Simulation summary

Formula; Symmetry; Theory; Frequency of the lowest Γ-point optical mode (negative values denote imaginary frequencies) [cm⁻¹]
Cs4CdZnGe2; C2/m; MACE-MPA-0 (machine-learned potential); 26.55
Tl4HClBr2; P2/m; PET-OMAD-S (machine-learned potential); -173.0